First-principles data

Compound  Symmetry  Functional  Theoretical widest gap near the Fermi level [eV]  Theoretical gap between filled and empty levels [eV]
ordered CdS0.125Se0.875  P3m1, trigonal  SOGGA11-X  3.266  3.266